Calculated properties

DD-RSH-CAM gives H on Se's site in orthorhombic Sb2Se3 (Pnma) (on the 4c site with 3 Sb neighbours at a mean 2.87 Å) (remark: this method missed its lab check) a (+/-) CTL below the CBM of 0.34 eV.
DD-PBE0 gives O interstitial in amorphous In-Zn-O (In:Zn = 5:1) (at the position where it settles into a peroxide moiety at charge 0, one O threefold coordinated by In at 2.19, 2.20 and 2.64 Å, the other twofold at 2.13 and 2.29 Å) (remark: a learned potential made the glass; not checked against measurements, and a related check on crystals missed; one site in one model; includes a lasting rearrangement of the glass) a (0/2-) CTL below the CBM of 0.81 eV and a (0/2-) CTL above the VBM of 1.73 eV.
HISS predicts that interstitial H in amorphous Sn-Zn oxide (Sn:Zn = 1:2) (mean over samples) (remark: a learned potential made the glass; not checked against measurements; some of its traps are shallow in r2SCAN, and may ionise in a larger cell) has a +1/-1 transition level depth below the conduction band edge, from the global-minimum site of each charge state of -0.05 eV.
HSE06 (relaxed in HSE06) predicts that vacant O site in amorphous In–Ga–Zn oxide (In:Ga:Zn = 10:1:1) (mean of the values at the individual sites) (remark: a learned potential made the glass; not checked against measurements; the RPA puts such levels lower in energy; leaves out sites that trap nothing, so probably too deep for the whole film; some of its traps are shallow in r2SCAN, and may ionise in a larger cell) has a (2+/0) CTL below the CBM of -0.57 eV.
DD-PBE0 gives chlorine substituting for oxygen in amorphous InGaZnO4 with a low density of 5.53 g/cm³ (mean of the values at the individual sites) (remark: a learned potential made the glass; not checked against measurements; some of its traps are shallow in r2SCAN, and may ionise in a larger cell) a (+/-) CTL below the CBM of 0.05 eV.
hybrid DFT (HSE06) gives Ru on the Ge site (Ru_Ge) in quartz-type GeO2 (remark: less sure for a partly filled d or f shell; a charge may not be stable; the host's gap may be too narrow) a (-/2-) CTL below the CBM of 0.03 eV.
HISS predicts that fluorine incorporated in place of oxygen in an amorphous Ga-Zn-O network (Ga-to-Zn ratio of 2 to 1) (mean of the values at the individual sites) (remark: a learned potential made the glass; not checked against measurements) has a (+/-) CTL below the CBM of 0.01 eV.
hybrid DFT (HSE06) predicts that interstitial O in amorphous Ga-Zn oxide (Ga:Zn = 1:2) (at a site where it rests at charge 0 as a peroxide ion, with O bonded to Ga at 1.94 Å, Ga at 1.94 Å, and O bonded to Zn at 2.05 Å, Zn at 2.06 Å) (remark: a learned potential made the glass; not checked against measurements, and a related check on crystals missed; a single hole may be bound too weakly; one site in one model) has a (0/-) CTL below the CBM of 1.33 eV and a (0/-) CTL above the VBM of 1.46 eV.
HISS predicts that Cl on O's site in amorphous In-Zn oxide (In:Zn = 1:3) (mean over sites) (remark: a learned potential made the glass; not checked against measurements; some sites trap no further electrons; some of its traps are shallow in r2SCAN, and may ionise in a larger cell) has a (+/-) CTL below the CBM of -1.09 eV.
hybrid DFT (HSE06) predicts that interstitial H in amorphous Sn-Zn oxide (Sn:Zn = 1:1) (155-atom sample no. 2) (remark: a learned potential made the glass; not checked against measurements; the RPA puts such levels lower in energy) has a +1/-1 transition level depth below the conduction band edge, from the global-minimum site of each charge state of -0.55 eV.
DFT (r2SCAN) gives interstitial O in amorphous Ga-Zn oxide (Ga:Zn = 5:1) (at a site where it rests at charge 0 as a peroxide ion, with O bonded to Ga at 1.90 Å, Ga at 2.23 Å, Zn at 2.36 Å, and O bonded to Ga at 1.96 Å, Ga at 2.08 Å) (remark: a learned potential made the glass; not checked against measurements, and a related check on crystals missed; a single hole may be bound too weakly; one site in one model; a lower form exists) a (-/2-) CTL below the CBM of 1.73 eV and a (-/2-) CTL above the VBM of 0.66 eV.
HSE06 (relaxed in HSE06) predicts that H_O in a-InYO (In:Y = 5:1) (mean of the values at the individual sites) (remark: a learned potential made the glass; not checked against measurements; the RPA puts such levels lower in energy; some of its traps are shallow in r2SCAN, and may ionise in a larger cell) has a (+/-) CTL below the CBM of -0.67 eV and a (+1/-1) charge transition level below the conduction band minimum, after any downhill hop in each charge state of -0.74 eV.
DFT (r2SCAN) predicts that an O vacancy holding one H in amorphous In-Nb oxide (In:Nb = 5:1) (mean over sites) (remark: a learned potential made the glass; not checked against measurements; the RPA puts such levels lower in energy; single trapped electrons weren't searched, and may be lower in hybrids; some of its traps are shallow in r2SCAN, and may ionise in a larger cell) has a (+/-) CTL below the CBM of -0.90 eV and a (+1/-1) charge transition level below the conduction band minimum, after any downhill hop in each charge state of -1.10 eV.
rev-vdW-DF2 gives O on N's site beside O on N's site in free-standing monolayer h-BN (remark: the conduction band edge is a weakly bound state; such values missed their lab check) a (2+/+) CTL below the CBM of 4.16 eV, a (+/0) CTL below the CBM of 2.82 eV and a (0/-) CTL below the CBM of -0.20 eV.
HISS gives interstitial H in amorphous In-Sn oxide (In:Sn = 9:1) (153-atom sample no. 1) (remark: a learned potential made the glass; not checked against measurements) a charge transition level ε(+1/-1) below the CBM using the lowest-energy site of each charge state (-1 state restricted to the hydride) of -1.34 eV and a +1/-1 transition level depth below the conduction band edge, from the global-minimum site of each charge state of -0.96 eV.
HISS predicts that self-trapped holes (a peroxide at charge +2) in amorphous Ga-Zn oxide (Ga:Zn = 1:1) (on atoms within a few Å of an O site at the top of the valence band, originally bonded to Ga at 1.99 Å, Zn at 2.00 Å, Zn at 2.04 Å, Ga at 2.05 Å) (remark: a learned potential made the glass; not checked against measurements, and a related check on crystals missed; one site in one model) has a (2+/0) CTL below the CBM of 2.57 eV and a (2+/0) CTL above the VBM of 1.19 eV.